{"formula": "MgBe2SeS2", "sg": "Cc, #9", "case": "uniaxial [001] strain of +2.4%, laterally clamped", "xc": "SG4", "strain energy [meV per atom]": 3.786, "uniaxial stress (+ tensile, − compressive) [GPa]": 2.907}
{"formula": "AcKSe2", "sg": "R-3m, #166", "case": "biaxially strained by -3% in the (0001) plane", "xc": "GGA-PBEsol", "strain energy [meV per atom]": 13.68, "avg. in-plane stress (+ = tension) [GPa]": -2.236}
{"formula": "AuGaTe2", "sg": "I-42d, #122", "case": "+3.6% axial strain in the [110] direction", "xc": "HSE", "strain energy [meV per atom]": 6.536, "uniaxial stress (+ tensile, − compressive) [GPa]": 1.926}
{"formula": "ordered Sn0.25Si0.75", "sg": "P-4m2, #115", "case": "-1.5% axial strain in the [100] direction", "xc": "GGA-PBEsol", "strain energy [meV per atom]": 2.150, "uniaxial stress (+ tensile, − compressive) [GPa]": -1.924}
{"formula": "Mo2SSeTe2", "sg": "R3m", "case": "+2.4% biaxial strain in the (0001) plane", "xc": "rVV10", "remark": "doubtful: two programs disagree under rVV10", "strain energy [meV per atom]": 13.35}
{"formula": "zinc-blende ZnS", "case": "biaxially strained by +0.8% in the (110) plane", "xc": "GGA-PBEsol", "strain energy [meV per atom]": 1.123, "avg. in-plane stress (+ = tension) [GPa]": 1.163}
{"formula": "W5Ag", "sg": "Cmmm, #65", "case": "biaxially strained by -1% in the (001) plane", "xc": "MACE-MPA-0 (machine-learned potential)", "strain energy [meV per atom]": 4.361, "avg. in-plane stress (+ = tension) [GPa]": -4.400}
{"formula": "LiScPtSi", "sg": "F-43m, #216", "case": "biaxially strained by -2% in the (001) plane", "xc": "GGA-PBEsol", "strain energy [meV per atom]": 6.881, "avg. in-plane stress (+ = tension) [GPa]": -3.695}
{"formula": "GaAl5P5As", "sg": "Cm", "case": "-1% biaxial strain in the (001) plane", "xc": "GGA-PBEsol", "strain energy [meV per atom]": 2.272, "avg. in-plane stress (+ = tension) [GPa]": -1.763}
{"formula": "α-zinc pyrovanadate", "case": "biaxially strained by +3% in the (001) plane", "xc": "r²SCAN", "strain energy [meV per atom]": 7.320, "avg. in-plane stress (+ = tension) [GPa]": 3.006}
{"formula": "β-cristobalite SiO2", "sg": "I-42d", "case": "+3% biaxial strain in the (100) plane", "xc": "non-SCC DFTB (tight binding)", "strain energy [meV per atom]": 9.404, "avg. in-plane stress (+ = tension) [GPa]": 3.468}
{"formula": "NaCl-type tin selenide", "case": "+2.4% axial strain in the [110] direction", "xc": "BEEF-vdW", "strain energy [meV per atom]": 2.746, "uniaxial stress (+ tensile, − compressive) [GPa]": 1.272}
{"formula": "corundum vanadium sesquioxide", "sg": "R-3c, #167", "case": "biaxially strained by -2% in the (10-10) plane", "xc": "MACE-MPA-0 (machine-learned potential)", "strain energy [meV per atom]": 6.306, "avg. in-plane stress (+ = tension) [GPa]": -4.779}
{"formula": "LaBN2", "sg": "R-3m, #166", "case": "biaxially strained by -0.75% in the (10-10) plane", "xc": "GGA-PBEsol", "strain energy [meV per atom]": 1.145, "avg. in-plane stress (+ = tension) [GPa]": -1.450}
{"formula": "B8 aluminum arsenide", "case": "+2% axial strain in the [0001] direction", "xc": "BEEF-vdW", "remark": "doubtful", "strain energy [meV per atom]": 2.078}
{"formula": "Ag2Ga2S3Te", "sg": "C2, #5", "case": "biaxially strained by -3% in the (001) plane", "xc": "GGA-PBEsol", "strain energy [meV per atom]": 9.302, "avg. in-plane stress (+ = tension) [GPa]": -2.122}
{"formula": "InAl4As2Sb3", "sg": "Cm, #8", "case": "+2% axial strain in the [010] direction", "xc": "PET-OMAD-S+D3(BJ) (machine-learned potential)", "strain energy [meV per atom]": 2.332, "uniaxial stress (+ tensile, − compressive) [GPa]": 1.418}
{"formula": "L12 Fe3Pt", "sg": "Pm-3m", "case": "-3% biaxial strain in the (111) plane", "xc": "HSE", "remark": "doubtful: the cells may be in different spin or electronic states, so their differences needn't come from the stated change", "strain energy [meV per atom]": -10.23, "avg. in-plane stress (+ = tension) [GPa]": -12.67}
{"formula": "In2Al5As4Bi3", "sg": "R3m, #160", "case": "-1.6% axial strain in the [1-100] direction", "xc": "HISS", "strain energy [meV per atom]": 2.082, "uniaxial stress (+ tensile, − compressive) [GPa]": -1.455}
{"formula": "rubidium hexafluorotantalate (RbTaF6)", "sg": "Fm-3m, #225", "case": "+1% axial strain in the [111] direction", "xc": "GGA-PBEsol", "strain energy [meV per atom]": 0.032, "uniaxial stress (+ tensile, − compressive) [GPa]": 0.040}
{"formula": "wurtzite indium antimonide", "case": "shear strain of +5.4% between the [1-100] and [0001] directions", "xc": "PET-OMat-S (machine-learned potential)", "strain energy [meV per atom]": 5.403, "shear stress τ [GPa]": 0.869}
{"formula": "ordered Mg0.5Zn0.5Te", "sg": "I-42d, #122", "case": "ε_biax = +1% in the (110) plane, all other strains zero", "xc": "r²SCAN", "strain energy [meV per atom]": 1.909, "avg. in-plane stress (+ = tension) [GPa]": 0.959}
{"formula": "Mg3SnS4", "sg": "P4/mmm, #123", "case": "shear strain of +3.6% between the [100] and [001] directions", "xc": "CHGNet 0.3.0 (machine-learned potential)", "strain energy [meV per atom]": 0.414, "shear stress τ [GPa]": 0.294}
{"formula": "NaBaSF", "sg": "P4/nmm, #129", "case": "+2.4% axial strain in the [001] direction", "xc": "PBEsol+D3(BJ)", "strain energy [meV per atom]": 1.735, "uniaxial stress (+ tensile, − compressive) [GPa]": 1.104}
{"formula": "Cs2MoO2S2", "sg": "C2/c, #15", "case": "ε_biax = -3.6% in the (001) plane, all other strains zero", "xc": "vdW-DF", "strain energy [meV per atom]": 13.64, "avg. in-plane stress (+ = tension) [GPa]": -2.241}
{"formula": "ordered SnSe0.75Te0.25", "sg": "R-3m, #166", "case": "biaxially strained by -0.75% in the (0001) plane", "xc": "PET-OMat-S (machine-learned potential)", "strain energy [meV per atom]": 0.449, "avg. in-plane stress (+ = tension) [GPa]": -0.348}
{"formula": "InGaSSe", "sg": "P3m1, #156", "case": "biaxially strained by -0.75% in the (0001) plane", "xc": "PET-OMAD-S+D3(BJ) (machine-learned potential)", "strain energy [meV per atom]": 0.903, "avg. in-plane stress (+ = tension) [GPa]": -0.832}
{"formula": "BaZnTe2O7", "sg": "Ama2, #40", "case": "ε_biax = -3% in the (001) plane, all other strains zero", "xc": "GGA-PBEsol", "strain energy [meV per atom]": 17.97, "avg. in-plane stress (+ = tension) [GPa]": -7.286}
{"formula": "TaVMoRu", "sg": "P4mm", "case": "+1.5% biaxial strain in the (100) plane", "xc": "PET-MAD-S 1.6 (machine-learned potential)", "strain energy [meV per atom]": 8.897, "avg. in-plane stress (+ = tension) [GPa]": 6.141}
{"formula": "HfZr2C3", "sg": "P3m1, #156", "case": "biaxially strained by +1.6% in the (0001) plane", "xc": "GGA-PBEsol", "strain energy [meV per atom]": 5.210, "avg. in-plane stress (+ = tension) [GPa]": 3.242}
{"formula": "ordered In0.5Al0.5Sb", "sg": "P3m1, #156", "case": "biaxially strained by +4.5% in the (11-20) plane", "xc": "r²SCAN", "strain energy [meV per atom]": 39.31, "avg. in-plane stress (+ = tension) [GPa]": 4.055}
{"formula": "ordered AlAs0.4Sb0.6", "sg": "I-4m2, #119", "case": "biaxially strained by -2% in the (001) plane", "xc": "r²SCAN", "strain energy [meV per atom]": 6.895, "avg. in-plane stress (+ = tension) [GPa]": -2.111}